trigonal Ni<sub>2</sub>Al<sub>3</sub> in P-3m1, suspended (11-20)-oriented film, 0.4 nm in thickness,, 2-atomic-layer-thick film | r2SCAN | relaxed interlayer distance between layers 1 and 2 from the top 1.916 Å
tetragonal Ru<sub>2</sub>Al<sub>3</sub> in I4/mmm, suspended (110)-oriented film, 1.09 nm in thickness,, 5-atomic-layer-thick film | r2SCAN | relaxed interlayer distance between layers 1 and 2 from the top 2.164 Å | relaxed interlayer distance between layers 2 and 3 from the top 2.174 Å | relaxed interlayer distance between layers 3 and 4 from the top 2.174 Å
cubic Ni in Fm-3m, suspended (111)-oriented film, 2.2 nm in thickness,, 11-atomic-layer-thick film | PBEsol | relaxed interlayer distance between layers 1 and 2 from the top 1.974 Å | relaxed interlayer distance between layers 2 and 3 from the top 1.997 Å | relaxed interlayer distance between layers 3 and 4 from the top 2.001 Å
Co in P63/mmc, free-standing 1.19 nm thick (0001) film, 6 atomic layers, with 9.6 F atoms/nm² adsorbed in an ordered layer on the top face | PBEsol | relaxed interlayer distance between layers 1 and 2 from the top 1.949 Å | relaxed interlayer distance between layers 2 and 3 from the top 2.008 Å | relaxed interlayer distance between layers 3 and 4 from the top 1.957 Å
tetragonal Os<sub>2</sub>Al<sub>3</sub> in I4/mmm, suspended (101)-oriented film, 3.09 nm in thickness,, 51 atomic planes thick, aluminum outermost on each side, initially 0.59 Å from the aluminum plane beneath | r2SCAN (remark: magnetic here, unlike the bulk, perhaps spuriously) | relaxed interlayer distance between layers 1 and 2 from the top 0.311 Å | relaxed interlayer distance between layers 2 and 3 from the top 0.594 Å | relaxed interlayer distance between layers 3 and 4 from the top 0.533 Å
trigonal Pd<sub>2</sub>Al<sub>3</sub> in P-3m1, suspended (10-10)-oriented film, 0.44 nm in thickness,, 4-atomic-layer slab with two Al-terminated surfaces | r2SCAN | relaxed interlayer distance between layers 1 and 2 from the top 1.121 Å | relaxed interlayer distance between layers 2 and 3 from the top 1.250 Å | relaxed interlayer distance between layers 3 and 4 from the top 1.121 Å
orthorhombic Cu<sub>3</sub>Al in Pmmn, suspended (001)-oriented film, 1.34 nm in thickness,, a shorter than b, 12 atomic layers, Al/Cu-terminated on both faces, cut 0.77 Å above the next Cu layer | r2SCAN | relaxed interlayer distance between layers 1 and 2 from the top 0.606 Å | relaxed interlayer distance between layers 2 and 3 from the top 1.558 Å | relaxed interlayer distance between layers 3 and 4 from the top 0.705 Å
cubic Mo<sub>3</sub>Al in Pm-3n, suspended (100)-oriented film, 1.18 nm in thickness,, 9-layer slab, Al/Mo-terminated on both sides | r2SCAN | relaxed interlayer distance between layers 1 and 2 from the top 1.030 Å | relaxed interlayer distance between layers 2 and 3 from the top 1.363 Å | relaxed interlayer distance between layers 3 and 4 from the top 1.183 Å
WSi2 in I4/mmm, free-standing 4.09 nm thick (110) film, 18 atomic layers | r2SCAN | relaxed interlayer distance between layers 1 and 2 from the top 2.247 Å | relaxed interlayer distance between layers 2 and 3 from the top 2.275 Å | relaxed interlayer distance between layers 3 and 4 from the top 2.270 Å